Computed values

orthorhombic lanthanum yttrium germanide (LaYGe3) (#20), compare: mixture / LDA against the same mixture / LDA decomposition energy (compound minus competing-phase mixture): 52 meV/atom
tetragonal ZrSiSb (#129), compare: mixture / LDA against the same mixture / LDA decomposition energy (compound minus competing-phase mixture): -9 meV/atom
monoclinic strontium lutetium oxide (Sr4Lu6O13) (#11), compare: mixture / LDA against the same mixture / LDA decomposition energy (compound minus competing-phase mixture): 24 meV/atom
SiB6O11 (C2), compare: mixture / LDA against the same mixture / LDA decomposition energy (compound minus competing-phase mixture): 65 meV/atom
ZnB2O4 (I-4), compare: mixture / LDA against the same mixture / LDA decomposition energy (compound minus competing-phase mixture): 20 meV/atom
hexagonal cerium osmium boride (CeOs3B2) (#191), compare: mixture / LDA against the same mixture / LDA decomposition energy (compound minus competing-phase mixture): -8 meV/atom
Ra3AsI3 (Pmmm), compare: mixture / LDA against the same mixture / LDA decomposition energy (compound minus competing-phase mixture): 65 meV/atom
Y2RuZn3 (R-3m), compare: mixture / LDA against the same mixture / LDA decomposition energy (compound minus competing-phase mixture): -3 meV/atom
monoclinic TiSi2O6 (#5), compare: mixture / LDA against the same mixture / LDA decomposition energy (compound minus competing-phase mixture): 68 meV/atom